First-principles data

Crystal, System, Theory, Remark, Result
"SiO2 (amorphous, OH coverage 4.1 nm⁻²)", "reaction (O)2Sn(NMe2)2* + H2O → (O)2Sn(NMe2)(OH)* + HNMe2 (co-reactant's ligand exchange; following O-H* + Sn(NMe2)4 → O-Sn(NMe2)3* + HNMe2 and then O-H* + O-Sn(NMe2)3* → (O)2Sn(NMe2)2* + HNMe2; the grafted Sn is bonded to two O of the surface), slab area 1.45 nm² per cell", HSE06-D3(BJ)//r²SCAN+rVV10 with a CCSD(T) cluster correction, r2SCAN+rVV10 missed its lab check on barriers; one patch of a glass that a learned potential made, "activation barrier (from the adsorbed state) 0.58 eV; transition-state energy (relative to the separated reactants) -0.10 eV; reverse barrier (from the adsorbed products) 1.39 eV; overall barrier (largest rise from any state to a later one, desorption included) 1.53 eV"
"MoF5(ads) → MoF4(ads) + F(ads) on Mo3Si(110) (Si termination, Si precoverage 17.7 nm⁻²)", cell cross-section 1.35 nm^2, harmonic transition-state theory on r²SCAN+rVV10//rev-vdW-DF2, "the same calculation in rev-vdW-DF2 missed its lab check on clean surfaces' barriers; the surface itself rearranges; the barrier may be too high, as the path starts above the reactants' lowest state; the search may have missed a lower arrangement of the layer; the barrier may be too low, as DFT didn't follow the whole path", "log10 of the forward rate constant in s⁻¹ (200 °C) 7.7; log10 of the forward rate constant in s⁻¹ (300 °C) 8.6; log10 of the forward rate constant in s⁻¹ (400 °C) 9.2; log10 of the backward rate constant in s⁻¹ (300 °C, per site at unit coverages) 4.0"